Computed values

Calculations on C$_{5}$H$_{10}$N$_{2}$O$_{6}$ (P2$_{1}$) with r²SCAN+rVV10 yield a m$_{e}$* along a of 23 m₀ and a b-axis electron effective mass of 28 m₀.

Calculations on LiMoO$_{6}$P (P2$_{1}$/c) with r2SCAN yield an electron m* at 6° relative to the a axis of 4.0 m₀, a b-axis electron effective mass of 7.2 m₀ and a m$_{e}$* (6° from c*) of 29 m₀.

Calculations on C$_{7}$H$_{6}$F$_{2}$ (P2$_{1}$/c) with r²SCAN+rVV10 yield a m$_{e}$* along a of 1.5 m₀, a b-axis electron effective mass of 3.3 m₀ and an electron effective mass perpendicular to the ab plane of 6.3 m₀.

With r²SCAN+U, we obtain for calcium manganese protactinium oxide (Ca$_{2}$MnPaO$_{6}$) (P2$_{1}$/c) a b-axis electron effective mass of 3.2 m₀ and a m$_{e}$* along a of 3.2 m₀.

Calculations on barium vanadium selenide (BaVSe$_{3}$) (P2$_{1}$/m) with r²SCAN+rVV10 yield a b-axis electron effective mass of 0.92 m₀, an effective mass of electrons at an angle of 8° to the normal of the (100) plane of 1.8 m₀ and an electron effective mass m$_{e}$* at 8° from c of 4.2 m₀.

With r²SCAN+rVV10, we obtain for Ge$_{2}$SiS$_{4}$ (P2$_{1}$/c) a m$_{e}$* (5° from c*) of 0.51 m₀, an electron m* at 5° relative to the a axis of 1.3 m₀ and a b-axis electron effective mass of 1.4 m₀.

Calculations on barium strontium rhenium oxide (Ba$_{2}$SrReO$_{6}$) (R$\bar{3}$) with r2SCAN yield an ab-plane effective electron mass of 4.4 m₀ and an electron mass parallel to the c-axis of 1.5 m₀.

Calculations on HgBa$_{2}$SbP (P2$_{1}$/m) with r²SCAN+rVV10 yield a b-axis electron effective mass of 0.48 m₀, an effective mass of electrons at an angle of 6° to the normal of the (100) plane of 0.49 m₀ and an electron effective mass m$_{e}$* at 6° from c of 0.86 m₀.

With r2SCAN, we obtain for lanthanum yttrium sulfide (LaY$_{3}$S$_{6}$) (P2$_{1}$/m) a b-axis electron effective mass of 0.46 m₀, a m$_{e}$* (14° from c*) of 0.90 m₀ and an electron m* at 14° relative to the a axis of 1.5 m₀.

Calculations on La2NIBr2 (C2/m) with r²SCAN+rVV10 yield a b-axis electron effective mass of 1.2 m₀, a m$_{e}$* at 4° from [10$\bar{1}$] of 4.0 m₀ and a m$_{e}$* at 20° from [101] of 7.3 m₀.

With r²SCAN+rVV10, we obtain for platinum selenide (PtSe$_{2}$) (R$\bar{3}$m) an ab-plane effective electron mass of 0.33 m₀ and an electron mass parallel to the c-axis of 0.29 m₀.

With r²SCAN+rVV10, we obtain for Se2Cl2 (P21/c) a m$_{e}$* at 10° from [10$\bar{1}$] of 0.62 m₀, a b-axis electron effective mass of 5.3 m₀ and a m$_{e}$* (22° from c*) of 5.4 m₀.

Calculations on TlNaCO$_{3}$ (C2/m) with r2SCAN yield a m$_{e}$* (15° from c*) of 0.23 m₀, a b-axis electron effective mass of 0.60 m₀ and an electron m* at 15° relative to the a axis of 1.9 m₀.

Calculations on C$_{7}$H$_{6}$BFO$_{2}$ (P$\bar{1}$) with r²SCAN+rVV10 yield a b-axis electron effective mass of 1.4 m₀, an effective mass of electrons at an angle of 5° to the normal of the (100) plane of 5.1 m₀ and an electron effective mass perpendicular to the ab plane of 41 m₀.

With r²SCAN+rVV10, we obtain for C$_{11}$H$_{16}$Cl$_{3}$N$_{5}$Pd (P$\bar{1}$) a m$_{e}$* along a of 1.0 m₀ and a m$_{e}$* at 22° from [01$\bar{1}$] of 20 m₀.

Calculations on lithium ruthenium oxide (Li$_{3}$RuO$_{4}$) (P2/c) with r2SCAN yield an electron m* at 2° relative to the a axis of 8.1 m₀, a b-axis electron effective mass of 13 m₀ and a m$_{e}$* (2° from c*) of 14 m₀.

Calculations on Sm$_{5}$As$_{2}$O$_{10}$Cl (C2/m) with r2SCAN yield a m$_{e}$* (7° from c*) of 0.79 m₀, an electron m* at 7° relative to the a axis of 0.89 m₀ and a b-axis electron effective mass of 0.98 m₀.

With r²SCAN+U, we obtain for sodium calcium nickel fluoride (Na$_{2}$CaNiF$_{6}$) (P2$_{1}$/c) an electron effective mass perpendicular to the ab plane of 15 m₀ and a b-axis electron effective mass of 47 m₀.

With r²SCAN+rVV10, we obtain for C$_{12}$H$_{14}$CoN$_{4}$O$_{5}$Se$_{2}$ (P$\bar{1}$) an electron effective mass m$_{e}$* at 6° from c of 3.6 m₀ and a m$_{e}$* at 4° from [1$\bar{1}$0] of 12 m₀.

Calculations on Ni$_{3}$OF$_{5}$ (Amm2) with r²SCAN+U yield a b-axis electron effective mass of 15 m₀ and an electron mass parallel to the c-axis of 20 m₀.

Calculations on cesium calcium cadmium fluoride (Cs$_{3}$Ca$_{2}$CdF$_{9}$) (P$\bar{3}$m1) with r2SCAN yield an ab-plane effective electron mass of 0.68 m₀ and an electron mass parallel to the c-axis of 0.69 m₀.

With r2SCAN, we obtain for silver cadmium rhodium fluoride (AgCdRhF$_{6}$) (P4$_{2}$nm) an ab-plane effective electron mass of 1.2 m₀ and an electron mass parallel to the c-axis of 5.2 m₀.

Calculations on manganese fluoride (MnF$_{4}$) (I4$_{1}$/a) with r²SCAN+U yield an ab-plane effective electron mass of 9.0 m₀ and an electron mass parallel to the c-axis of 26 m₀.

Calculations on BaNiUS3 (Cmcm) with r2SCAN yield a m$_{e}$* along a of 1.6 m₀, an electron mass parallel to the c-axis of 2.9 m₀ and a b-axis electron effective mass of 4.5 m₀.